DFT results

VP$_2$O$_7$ (space group No. 4), biaxial ε$_∥$ = +2.4%, (100) plane by PBE => maximum site-projected spin moment 0.797 μB, strain-induced change in total energy 3.949 meV per atom, mean in-plane normal stress in the tension-positive convention 2.470 GPa